First-principles data

formula, symmetry, theory, result
PaMg2Tl3Se6, C2/m, r2SCAN+rVV10 shifted to the HSE06 gap, b-axis refractive index at 589 nm 3.02; refractive index na at 589 nm 3.03; refractive index at 589 nm normal to the ab plane 3.28
CaSnCl4, C2/m, r2SCAN+rVV10 shifted to the HSE06 gap, RI at 589 nm (almost normal to the bc plane) 1.92; b-axis refractive index at 589 nm 2.01; principal refractive index at 589 nm (axis inclined 4° to c) 2.04
C14H11GdN2O11, P-1, r2SCAN+rVV10 shifted to the HSE06 gap, principal refractive index at 589 nm (axis inclined 21° to c) 1.58; refractive index n at 22° from [010] (λ = 589 nm) 1.95; refractive index for 589 nm light polarised at an angle of 27° to the a-axis 2.05
LiThNS, P4/nmm, r2SCAN shifted to the HSE06 gap, refractive index at 589 nm (E ⊥ c) 2.60; refractive index along the c axis at 589 nm 2.53
Fe2Ba2OSe2F2, I4/mmm, r2SCAN shifted to the HSE06 gap, refractive index at 589 nm (E ⊥ c) 2.25; refractive index along the c axis at 589 nm 2.08
PaIBr3, C2/m, r2SCAN+rVV10 shifted to the HSE06 gap, RI at 589 nm (almost normal to the bc plane) 1.89; b-axis refractive index at 589 nm 1.97; principal refractive index at 589 nm (axis inclined 4° to c) 2.00
Mn5CaBr12, C2/m, r2SCAN+U+rVV10 shifted to the HSE06 gap, refractive index at 589 nm normal to the ab plane 1.93; refractive index na at 589 nm 1.98; b-axis refractive index at 589 nm 1.98
TcLiNaBr6, P-31c, r2SCAN+rVV10 shifted to the HSE06 gap, refractive index at 589 nm (E ⊥ c) 2.30; refractive index along the c axis at 589 nm 2.31